Simulation summary

We ran DFT-LDA on FePtCu in Imm2 and found that its DOS within ~0.2 eV of E<sub>F</sub> is 0.662 states/eV per atom, its avg. Fermi velocity v<sub>F</sub> is 3.982 10⁵ m/s, its near-E<sub>F</sub> spin polarization is -49.51 % and its maximum site-projected spin moment is 2.778 μB.

We ran rVV10 on a two-dimensional crystal of rhombohedral TaTe<sub>2</sub> (tantalum ditelluride) in R3m (2 layers) and found that its DOS within ~0.2 eV of E<sub>F</sub> is 0.976 states/eV per atom.

We ran DFT (r2SCAN) on the (110) surface of Ir4Ni5 in I4/mmm (16.5 Å film) and found that its DOS within ~0.2 eV of E<sub>F</sub> is 1.504 states/eV per atom.

We ran HSEsol on the (100) surface of Co3Si in Pmmn (4.0 Å film) and found that its DOS within ~0.2 eV of E<sub>F</sub> is 0.247 states/eV per atom, its near-E<sub>F</sub> spin polarization is 14.30 % and its maximum site-projected spin moment is 2.086 μB.